Calculated properties

Ga vacancy near the interface of coherently strained Al$_{0.5}$Ga$_{0.5}$N on GaN(0001), 3.5 Å into the Al$_{0.5}$Ga$_{0.5}$N from interface 2, the N-face (000-1) of GaN against Al$_{0.5}$Ga$_{0.5}$N, site bonded to 4 N by r2SCAN (remark: one site in one model; shallow levels aren't counted) -> thermodynamically stable charge state for E$_{F}$ at the GaN valence band maximum 0.00 e, equilibrium charge state with E$_{F}$ at the conduction band edge of GaN -3 e
step TiF$_{4}$* + H* -> TiF$_{3}$* + HF* on Si-terminated C54 TiSi$_{2}$(111) at 17.6 H per nm² precoverage, A = 1.36 nm² by RPBE//rev-vdW-DF2 (remark: the layer has a lower arrangement that the search missed; the barrier may be too high, as the path starts above the reactants' lowest state; the surface itself rearranges; the layer rearranges into a higher form than its reference, and a lower one may exist; the search may have missed a lower arrangement of the layer; may include a further rebuilding of the surface; a lower path, on which other bonds change too, may exist; the clean surface's value is doubtful; the barrier may be too low, as DFT didn't follow the whole path; it binds differently on the clean surface) -> change in apparent activation energy relative to the clean surface, both measured from the gas phase 1.49 eV
alpha-quartz germanium(IV) oxide, defect pair of Al incorporated on the Ge sublattice and F incorporated on the O sublattice, global-minimum configuration found for each charge state by DD-r2SCAN (remark: its two charges lie on unlike sites or axes; not checked against measurements) -> transition level ε(1+/0) measured from the VBM 1.82 eV, dε(+1/0)/dP, referenced to the VBM 15 meV/GPa, pressure coefficient of E$_{C}$ − ε(+1/0) 32 meV/GPa
gas-phase dissociative attachment (e + ZrF$_{4}$(NH$_{3}$) → NH$_{3}$ + ZrF$_{4}$⁻) by CCSD(T)//ωB97X-D3(BJ) (remark: not checked against measurements) -> thermochemical threshold at 0 K 0.42 eV
amorphous oxide of Ga and Zn in the atomic ratio 1:1, O atom (bonded to 1 Ga and 2 Zn at 1.88 to 1.96 Å), pristine, quenched model 4 by HSE06 on r2SCAN geometries (remark: such values missed their lab check; a learned potential made the glass) -> ¹⁷O quadrupolar coupling constant C_Q 4.80 MHz
zincblende gallium monoarsenide, defect pair of Se incorporated on the As sublattice and an As vacancy, net spin moment: 1 μB for charge -1, 0 μB for charge -2, metastable defect configuration for charge -1 by r2SCAN + one-dimensional multiphonon theory with HSE06 coupling (remark: one charge is never the lowest (negative U); the same atoms are lower as another defect; it has rearranged away from the named sites; from an extrapolated curve; other routes probably dominate; such values missed their lab check badly, and real capture can be far faster) -> hole capture cross-section σ$_{p}$ at room temperature via direct multiphonon emission, defect charge q = -2 before capture 9e-19 cm²
Ru substituting for Si at the coincidence interface of tetragonal WSi2(110) with Si-terminated 3C-SiC(111), one solute atom per 0.71 nm², matched at 4:9 surface cells, rotated by 0.2°, SiC strained by -1.7% and -2.5% by r2SCAN (remark: not checked against measurements; an idealized interface, with no sites tried inside the SiC; includes a transfer of charge that parted faces wouldn't have) -> surface segregation energy from a substitutional site in bulk WSi$_{2}$ to the SiC fracture surface (negative if favorable) -1.90 eV
amorphous 3:1:1 indium-gallium-zinc oxide, O atom (bonded to 2 In, 1 Ga and 1 Zn; 3.51 Å from the defect) at an O vacancy (charge 0; the missing O was bonded to 2 In and 2 Zn; nearest metals Zn at 1.5 Å, In at 1.9 Å, In at 2.3 Å, Zn at 2.3 Å and Zn at 3.5 Å) by HSE06 on r2SCAN geometries (remark: such values missed their lab check; a learned potential made the glass; it may ionize in a larger cell) -> ¹⁷O quadrupolar coupling constant C_Q -1.31 MHz
elementary step SiH$_{2}$(CH$_{3}$)$_{2}$* + * → SiH$_{2}$CH$_{3}$* + CH$_{3}$* on Ni(111) by harmonic transition-state theory on rev-vdW-DF2 (remark: this method missed its lab check on barriers; the path may rise further; it probably has a faster way to split; only an estimate, as no saddle converged; further bonds break past the saddle) -> log10 of the rate constant of the forward reaction in s⁻¹ at 200 °C 11.5, log10 of the rate constant of the forward reaction in s⁻¹ at 300 °C 11.6, log10 of the rate constant of the forward reaction in s⁻¹ at 400 °C 11.6, base-10 logarithm of the per-site reverse rate constant in s⁻¹ at 300 °C and unit coverages -0.5, log10 of the reaction probability per gas-surface collision at 300 °C -1.0
monoclinic zirconium(IV) oxide (space group No. 14), N incorporated on the O sublattice, O site with 4 Zr ligands, mean bond length 2.21 Å, net spin moment 1 μB when the charge is 0 and 0 μB when it is -1, metastable geometry at charge 0 by DD-r2SCAN + one-dimensional multiphonon theory with HSE06 coupling (remark: one charge is never the lowest (negative U); the host also self-traps holes; other routes probably dominate; such values missed their lab check badly, and real capture can be far faster) -> hole capture cross-section σ$_{p}$ at room temperature via direct multiphonon emission, defect charge q = -1 before capture 6.3e-17 cm²
gas-phase oxidative addition IrCp + H2O → IrHCp(OH) by ωB97X-D3(BJ) -> triplet-path activation entropy from the free reactants (298 K, 1 bar) -151.8 J/(mol K), change in zero-point energy on going from the free reactants to the triplet transition state -1.6 kJ/mol
uncovered (111) face of iridium, band of the bend of CH bonded to two C and Co (the 2nd highest in wavenumber of 6 such; one mode per cell) at the reacting site after the step CoCp(CO)2 → Co(C5H5)(CO)* + CO*, simulation cell of 1.0 nm² by r2SCAN+rVV10 (remark: not checked against measurements; the product may have lower forms) -> infrared intensity per cell for polarization perpendicular to the surface 0.0 km/mol